Computed values

Formula, Case, Functional, net charge of the reacting O atom from Bader analysis of the transition state [e], net charge of the reacting H atom from Bader analysis of the transition state [e], net charge of the reacting Si atom from Bader analysis of the transition state [e], net charge of the reacting N atom from Bader analysis of the transition state [e]
α-cristobalite SiO2(101) with 4.9 single silanols per nm², "reaction O-H* + SiMe3(NC4H8) → O-SiMe3* + pyrrolidine (first ligand exchange), 1.63 nm² cell", r2SCAN+rVV10, -1.61, 0.45, 2.98, -1.27